{"compound": "vitreous MgSiO3", "system": "one N2 molecule, closest guest–host pair N···O at 2.28 Å, in one cell's bottleneck centred 1.95 Å from the nearest atom of the glass without the guest", "method": "transition-state theory on r2SCAN+rVV10", "remark": "not checked against measurements; a learned potential made the glass; bonds of the glass change; a lower path may be missing; uncertain by an order of magnitude or more; a real film may be far more permeable", "log10 of the permeability in mol/(m s Pa) (that cell's, dilute gas, 25 °C)": -61.6, "log10 of the permeability in mol/(m s Pa) (that cell's, dilute gas, 200 °C)": -44.6, "log10 of the permeability in mol/(m s Pa) (that cell's, dilute gas, 400 °C)": -35.9, "log10 of the permeability in mol/(m s Pa) (that cell's, dilute gas, 900 °C)": -27.1}